r2SCAN run on NiWSrP2 (space group I-4m2, #119) finished: states at the Fermi level per eV per atom of its element (Sr 4d) = 0.24, states at the Fermi level per eV per atom of its element (W 5d) = 1.06, states at the Fermi level per eV per atom of its element (Ni 3d) = 0.33, states at the Fermi level per eV per atom of its element (P 3p) = 0.15
r2SCAN run on CuNi2Ba2 (space group Immm, #71) finished: mean Bader charge (Ba) = 1.03 e, mean Bader charge (Ni) = -0.76 e, mean Bader charge (Cu) = -0.53 e
r2SCAN run on In5NiZr2 (space group P42/mnm, #136) finished: volume = 21.4 Å³ per atom
r2SCAN run on Ca2YPt7P3 (space group I-4m2) (remark: metallic, and in good metals electrons carry most of the heat) finished: bulk over shear modulus = 2.91, longitudinal sound speed = 4.37 km/s, transverse sound speed = 2.12 km/s, mean sound speed = 2.38 km/s, Debye temperature = 273 K, minimum lattice thermal conductivity = 0.71 W/(m K)
r2SCAN+rVV10 run on La5GeTe4 (space group I4/m, #87) finished: unscreened plasma energy of free electrons = 3.88 eV, least unscreened plasma energy over polarisations = 3.75 eV, lowest plasmon = 1.26 eV, width of clear window above plasmon = 0.00 eV, sunlight absorbed by an opaque piece = 62 %, daylight through a 10 nm film = 57 %
r2SCAN run on Pt7Ba3B2 (space group R-3m, #166) finished: unscreened plasma energy of free electrons = 2.96 eV, least unscreened plasma energy over polarisations = 2.34 eV, lowest plasmon = 12.04 eV, plasmonic quality −ε1/ε2 at 633 nm = 0.05, sunlight absorbed by an opaque piece = 45 %, daylight through a 10 nm film = 31 %
r2SCAN+rVV10 run on C13H9IN2O6 (space group P-1, #2) finished: mean Bader basin volume (C) = 9.2 Å³, mean Bader basin volume (H) = 4.7 Å³, mean Bader basin volume (O) = 17.0 Å³, mean Bader basin volume (N) = 9.8 Å³, mean Bader basin volume (I) = 41.7 Å³
r2SCAN run on In3Au2IrY3 (space group P-62m, #189) finished: electrons per atom (filled shells, Y 4d) = 2.1, band centre from the Fermi level (filled shells, Y 4d) = -2.40 eV, electrons per atom (filled shells, Ir 5d) = 8.1, band centre from the Fermi level (filled shells, Ir 5d) = -2.30 eV, electrons per atom (filled shells, Au 5d) = 9.5, band centre from the Fermi level (filled shells, Au 5d) = -5.12 eV
r2SCAN run on CrV2B2 (space group P4/mbm, #127) finished: site moments (V) = -0.25 μB, site moments (Cr) = 0.65 μB
r2SCAN run on InCo3C (space group Pm-3m, #221) finished: magnetisation = 0.62 T, spin polarisation at Fermi level = -1 %
r2SCAN run on La2Au3Al4Sb (space group P-4m2) finished: interband ε2 (0.5 eV) = 64, interband ε2 (0.75 eV) = 37, interband ε2 (1 eV) = 33, interband ε2 (1.25 eV) = 20, interband ε2 (1.5 eV) = 19, interband ε2 (2 eV) = 20
r2SCAN+rVV10 run on C7H5Cl2NS (space group P21/c) finished: quadrupole coupling size (S) = 31.3 MHz, highest NQR line (S) = 16.9 MHz
r2SCAN shifted to the HSE06 gap run on CuCaF4 (space group I41/a, #88) finished: onset of direct absorption at 1 per μm = 5.29 eV, calculated onset above band gap = 0.00 eV, onset of direct absorption at 10 per μm = 5.31 eV, direct absorption at 589 nm = 0.00 per μm, efficiency of an ideal solar cell 0.5 μm thick by direct absorption = 0.0 %
r2SCAN+U run on SrCo3P3O12 (space group Imma, #74) finished: hole mass (along c) = 2.1 m_e, hole mass (along a) = 5.0 m_e, hole mass (along b) = 39 m_e
r2SCAN+rVV10 shifted to the HSE06 gap run on Bi2InRbCs2 (space group Ibam, #72) finished: calculated onset above band gap = 0.25 eV, onset of direct absorption at 10 per μm = 1.61 eV, direct absorption at 589 nm = 20 per μm, efficiency of an ideal solar cell 0.5 μm thick by direct absorption = 21.1 %
r2SCAN+rVV10 run on C5H7ClN2NiO4 (space group Pna21, #33) finished: bulk modulus = 27 GPa
r2SCAN+U+rVV10 run on VTl2Cl5F (space group I4mm, #107) finished: electrons per atom (filled shells, Tl 6s) = 2.0, band centre from the valence band top (filled shells, Tl 6s) = -3.02 eV, electrons per atom (filled shells, Tl 6p) = 0.5, band centre from the valence band top (filled shells, Tl 6p) = -2.60 eV, electrons per atom (filled shells, V 3d) = 3.1, band centre from the valence band top (filled shells, V 3d) = -3.10 eV
r2SCAN run on SnV4C2Sb (space group P-6m2, #187) finished: wavelength (dip in reflectance) = 420 nm, reflectance (dip in reflectance) = 42 %
r2SCAN+U+rVV10 run on VLiRb2I6 (space group C2/m, #12) finished: mean spins with what they induce (V) = 2 μB
r2SCAN run on MoTa6 (space group I4/mmm, #139) finished: interband ε2 (0.5 eV) = 58, interband ε2 (0.75 eV) = 26, interband ε2 (1 eV) = 12, interband ε2 (1.25 eV) = 9.1, interband ε2 (1.5 eV) = 9.7, interband ε2 (2 eV) = 12
r2SCAN run on Gd6OsO12 (space group R-3) finished: energy above hull = 0.0 meV/atom, cohesive energy = 6.71 eV/atom, density = 8.23 g/cm³, formation energy with spin-orbit coupling = -3.224 eV/atom
r2SCAN run on InP4N7 (space group Pmn21) finished: electrons per atom (filled shells, N 2p) = 4.1, band centre from the valence band top (filled shells, N 2p) = -4.88 eV
r2SCAN run on SnNi2Mg2 (space group Immm, #71) finished: bulk modulus = 90 GPa
r2SCAN run on Ba3H5Cl (space group Cmcm) finished: mean Bader basin volume (Ba) = 27.9 Å³, mean Bader basin volume (H) = 13.8 Å³, mean Bader basin volume (Cl) = 36.4 Å³